Computed values

At the LAK on r²SCAN geometries level, an O atom (bonded to 3 In; 2.50 Å from the defect) at interstitial H (charge +1; as a hydroxyl; nearest metals In at 2.6 Å, In at 2.6 Å, In at 2.6 Å, In at 2.7 Å and Zn at 2.8 Å) in amorphous indium-zinc oxide (2:1 In:Zn) (remark: such values missed their lab check; a learned potential made the glass; includes a lasting rearrangement of the glass) shows a quadrupole coupling C_Q of ¹⁷O of 4.68 MHz.
At the HSE06 on r²SCAN geometries level, an O atom (bonded to 2 In and 1 Ga; 2.86 Å from the defect) at an O vacancy holding one H (charge +1; as H on metal; the missing O was bonded to 1 In, 1 Ga and 1 Zn; nearest metals Ga at 1.8 Å, Zn at 1.9 Å, In at 2.3 Å, Ga at 3.2 Å and Ga at 3.5 Å) in a-In–Ga–Zn–O with cation ratio In:Ga:Zn = 3:2:1 (remark: such values missed their lab check; a learned potential made the glass) shows a quadrupole coupling C_Q of ¹⁷O of 5.06 MHz.